Computed values

When aniline adsorbed on Ru(0001) + (2×2)-O_hcp at θ = 1/4 (1.01 nm² cell) is calculated with transition-state theory on optB88-vdW//r2SCAN+rVV10 (remark: not checked against measurements), the Arrhenius activation energy for molecular desorption (250 °C) is 1.52 eV, the log10[k_des,mol (s⁻¹)] at 150 °C is -0.2, the log10[k_des,mol (s⁻¹)] at 250 °C is 3.2, the log10[k_des,mol (s⁻¹)] at 350 °C is 5.6 and the log10[k_des,mol (s⁻¹)] at 450 °C is 7.3. When MoCl5 adsorbed on a full inhibitor layer of trimethoxy(phenyl)silane (bound by SiPh(OMe)3 → SiC9H13O3* + ½ H2; 1.3 per nm²), less one molecule per cell, on bare tungsten(110) (1.48 nm² cell) is calculated with transition-state theory on optB88-vdW//r2SCAN+rVV10 (remark: not checked against measurements; with estimated vibrations), the Arrhenius activation energy for molecular desorption (400 °C) is 6.11 eV, the log10[k_des,mol (s⁻¹)] at 250 °C is -40.2, the log10[k_des,mol (s⁻¹)] at 400 °C is -27.1 and the log10[k_des,mol (s⁻¹)] at 550 °C is -18.7. We ran transition-state theory on r2SCAN+rVV10 on (cyclopentadienyl)tris(dimethylamido)hafnium adsorbed on a full inhibitor layer of butanoic acid (bound by nPrCOOH + OH* → C4H7O2* + H2O; 3.4 per nm²) on amorphous SiO2 surface with an OH density of 4.1 nm⁻² (1.45 nm² cell) (remark: not checked against measurements; one patch of a glass that a learned potential made; the slab has a lower form; with estimated vibrations) and found that its Arrhenius activation energy for molecular desorption (250 °C) is 0.73 eV, its log10 of the prefactor of molecular desorption in s⁻¹ at 250 °C is 19.1, its log10[k_des,mol (s⁻¹)] at 150 °C is 10.4 and its log10[k_des,mol (s⁻¹)] at 250 °C is 12.1. We ran transition-state theory on HSE06-D3(BJ)//r2SCAN+rVV10 on H2 adsorbed on amorphous Si3N4 surface with 4.3 NH2 and 4.3 NH groups per nm² after MoF6 reacts with N-H* to form N-MoF5* and release HF (1.16 nm² cell) (remark: not checked against measurements; one patch of a glass that a learned potential made; the precursor's own reaction is doubtful; the slab has a lower form) and found that its Arrhenius activation energy for molecular desorption (250 °C) is 0.01 eV, its log10[k_des,mol (s⁻¹)] at 150 °C is 12.4, its log10[k_des,mol (s⁻¹)] at 250 °C is 12.5, its log10[k_des,mol (s⁻¹)] at 350 °C is 12.5 and its log10[k_des,mol (s⁻¹)] at 450 °C is 12.5. We ran transition-state theory on r2SCAN+rVV10 on tetrakis(ethylmethylamido)hafnium adsorbed on bare amorphous HfO2 substrate (1.19 nm² cell) (remark: crowded by its periodic images; one patch of a glass that a learned potential made; the adsorbed molecule has a nearly broken bond) and found that its Arrhenius activation energy for molecular desorption (250 °C) is 3.59 eV, its log10 of the prefactor of molecular desorption in s⁻¹ at 250 °C is 22.3, its log10[k_des,mol (s⁻¹)] at 150 °C is -20.5, its log10[k_des,mol (s⁻¹)] at 250 °C is -12.3, its log10[k_des,mol (s⁻¹)] at 350 °C is -6.8 and its log10[k_des,mol (s⁻¹)] at 450 °C is -2.8. When (2,4-dimethylpentadienyl)(ethylcyclopentadienyl)ruthenium adsorbed on H-passivated Si(100)-2×1 with each dimer atom bonded to one H (1.18 nm² cell) is calculated with transition-state theory on optB88-vdW//r2SCAN+rVV10 (remark: not checked against measurements; crowded by its periodic images), the Arrhenius activation energy for molecular desorption (250 °C) is 0.76 eV, the log10[k_des,mol (s⁻¹)] at 150 °C is 8.7, the log10[k_des,mol (s⁻¹)] at 250 °C is 10.5, the log10[k_des,mol (s⁻¹)] at 350 °C is 11.6 and the log10[k_des,mol (s⁻¹)] at 450 °C is 12.4. When bis(ethylcyclopentadienyl)ruthenium adsorbed on a full inhibitor layer of acetic acid (bound by AcOH + OH* → C2H3O2* + H2O; 4.1 per nm²), less one molecule per cell, on amorphous TiO2 surface with an OH density of 4.1 nm⁻² (1.46 nm² cell) is calculated with transition-state theory on rev-vdW-DF2//r2SCAN+rVV10 (remark: not checked against measurements; one patch of a glass that a learned potential made; with estimated vibrations), the Arrhenius activation energy for molecular desorption (250 °C) is 0.89 eV, the log10[k_des,mol (s⁻¹)] at 150 °C is 7.6, the log10[k_des,mol (s⁻¹)] at 250 °C is 9.6 and the log10[k_des,mol (s⁻¹)] at 350 °C is 11.0. When MoO2Br2 adsorbed on amorphous Al2O3 with 7.2 OH per nm² (1.11 nm² cell) is calculated with transition-state theory on rev-vdW-DF2//r2SCAN+rVV10 (remark: not checked against measurements; includes a surface proton's move; one patch of a glass that a learned potential made; the slab has a lower form), the Arrhenius activation energy for molecular desorption (250 °C) is 1.28 eV, the log10[k_des,mol (s⁻¹)] at 150 °C is 3.1, the log10[k_des,mol (s⁻¹)] at 250 °C is 6.0, the log10[k_des,mol (s⁻¹)] at 350 °C is 8.0 and the log10[k_des,mol (s⁻¹)] at 450 °C is 9.4. When RuO4 adsorbed on a full inhibitor layer of butylphosphonic acid (bound by BuPO3H2 → PC4H10O3* + ½ H2; 5.6 per nm²), less one molecule per cell, on bare TiN(100) (1.78 nm² cell) is calculated with transition-state theory on optB88-vdW//r2SCAN+rVV10 (remark: not checked against measurements; its electronic state is in doubt; the adsorbed precursor is ionized, so this holds only at about one per cell; with estimated vibrations), the Arrhenius activation energy for molecular desorption (250 °C) is 1.25 eV, the log10[k_des,mol (s⁻¹)] at 150 °C is 0.5, the log10[k_des,mol (s⁻¹)] at 250 °C is 3.4 and the log10[k_des,mol (s⁻¹)] at 350 °C is 5.3. We ran transition-state theory on rev-vdW-DF2//r2SCAN+rVV10 on iodoethane adsorbed on bare copper(111) (0.88 nm² cell) (remark: this method missed its lab check on desorption) and found that its Arrhenius activation energy for molecular desorption (250 °C) is 0.57 eV, its log10[k_des,mol (s⁻¹)] at 150 °C is 9.2, its log10[k_des,mol (s⁻¹)] at 250 °C is 10.5, its log10[k_des,mol (s⁻¹)] at 350 °C is 11.4 and its log10[k_des,mol (s⁻¹)] at 450 °C is 12.0. We ran transition-state theory on optB88-vdW//r2SCAN+rVV10 on butanethiol adsorbed on bare CoSi2(111) with the surface stacking sequence Si/Co/Si (1.10 nm² cell) (remark: not checked against measurements) and found that its Arrhenius activation energy for molecular desorption (250 °C) is 1.00 eV, its log10[k_des,mol (s⁻¹)] at 150 °C is 5.9, its log10[k_des,mol (s⁻¹)] at 250 °C is 8.2, its log10[k_des,mol (s⁻¹)] at 350 °C is 9.7 and its log10[k_des,mol (s⁻¹)] at 450 °C is 10.8. We ran transition-state theory on optB88-vdW//r2SCAN+rVV10 on tricarbonyl(trimethylenemethane)ruthenium adsorbed on a full inhibitor layer of bis(dimethylamino)dimethylsilane (bound by SiMe2(NMe2)2 → SiC6H17N2* + ½ H2; 0.7 per nm²) on bare cobalt(0001) (1.47 nm² cell) (remark: not checked against measurements; with estimated vibrations) and found that its Arrhenius activation energy for molecular desorption (250 °C) is 2.02 eV, its log10[k_des,mol (s⁻¹)] at 150 °C is -5.9, its log10[k_des,mol (s⁻¹)] at 250 °C is -1.3 and its log10[k_des,mol (s⁻¹)] at 350 °C is 1.8. When trichloro(cyclopentadienyl)hafnium adsorbed on amorphous WO3 surface bearing 4.1 OH groups per square nanometer, a model of the native oxide on W metal (1.46 nm² cell) is calculated with transition-state theory on ωB97M-V//r2SCAN+rVV10 (remark: not checked against measurements; one patch of a glass that a learned potential made), the Arrhenius activation energy for molecular desorption (250 °C) is 1.20 eV, the log10[k_des,mol (s⁻¹)] at 150 °C is 3.9, the log10[k_des,mol (s⁻¹)] at 250 °C is 6.6, the log10[k_des,mol (s⁻¹)] at 350 °C is 8.5 and the log10[k_des,mol (s⁻¹)] at 450 °C is 9.8. We ran transition-state theory on optB88-vdW//r2SCAN+rVV10 on (ethylcyclopentadienyl)(pyrrolyl)ruthenium adsorbed on Cu2O(100) with 5.6 bridging OH per nm² (a model of copper's native oxide) (1.43 nm² cell) (remark: not checked against measurements) and found that its Arrhenius activation energy for molecular desorption (250 °C) is 1.11 eV, its log10[k_des,mol (s⁻¹)] at 150 °C is 4.7, its log10[k_des,mol (s⁻¹)] at 250 °C is 7.3, its log10[k_des,mol (s⁻¹)] at 350 °C is 9.0 and its log10[k_des,mol (s⁻¹)] at 450 °C is 10.2. We ran transition-state theory on r2SCAN+rVV10 on bis(diethylamino)silane adsorbed on a full inhibitor layer of (dimethylamino)trimethylsilane (bound by SiMe3(NMe2) → SiC5H14N* + ½ H2; 2.0 per nm²), less one molecule per cell, on bare molybdenum(110) (1.54 nm² cell) (remark: not checked against measurements; with estimated vibrations) and found that its Arrhenius activation energy for molecular desorption (250 °C) is 3.46 eV, its log10 of the prefactor of molecular desorption in s⁻¹ at 250 °C is 20.3, its log10[k_des,mol (s⁻¹)] at 150 °C is -21.0, its log10[k_des,mol (s⁻¹)] at 250 °C is -13.1 and its log10[k_des,mol (s⁻¹)] at 350 °C is -7.8. When tricarbonyl(trimethylenemethane)ruthenium adsorbed on a full inhibitor layer of butylphosphonic acid (bound by BuPO3H2 + OH* → PC4H10O3* + H2O; 4.5 per nm²), less one molecule per cell, on hydroxylated m-ZrO2(-111) surface (4.5 bridging OH/nm²) (1.33 nm² cell) is calculated with transition-state theory on r2SCAN+rVV10 (remark: not checked against measurements; the reference layer relaxed to a lower form; with estimated vibrations), the Arrhenius activation energy for molecular desorption (250 °C) is 0.48 eV, the log10 of the prefactor of molecular desorption in s⁻¹ at 250 °C is 17.6, the log10[k_des,mol (s⁻¹)] at 150 °C is 11.8 and the log10[k_des,mol (s⁻¹)] at 250 °C is 12.9.